| Crystal | Symmetry | Case | Functional | Result |
|---|---|---|---|---|
| orthorhombic perovskite CaRuO3 | - | - | DFT (r2SCAN) | E_f -2.1 eV per atom |
| Zr3TiN4 | R-3m | compare: mixture | DFT-LDA | DFT-LDA atomic volume 10.96 Å³ per atom; E_form calculated within the LDA -2.107 eV per atom |
| Li11Nb12O36 | P1 | - | DFT (r2SCAN) | compression modulus 111 GPa |
| olivine Mg2GeO4 | - | Sb on the Mg site (Sb_{Mg}) | the study of a defect in HSE06 (with r2SCAN's lattice and size correction) | HSE06 depth of the defect's deepest level from the nearer band edge 2.46 eV |
| La2MnN3 | P1 | - | DFT (r2SCAN) | mass per unit volume 6.79 g/cm3; ΔE vs. competing phases 9 meV/atom; atomization energy per atom 5.51 eV per atom; total density of states (TDOS) at E_F 0.12 per eV per atom |
| YZnAsO | P4/nmm | - | the study of doping limits (r2SCAN, against HSE06's band edges) | n-type doping limit below the conduction band minimum 0.88 eV; E_pin(p-type) − E_VBM -0.56 eV; doping limit (lesser of n-type and p-type) -0.56 eV |
| SrLa3Te4 | Cmmm | - | r2SCAN+rVV10 | atomic volume 34 Å³ per atom |
| Ba24Bi15SbO64 | R3m | - | DFT (r2SCAN) | atomic volume 19 Å³ per atom |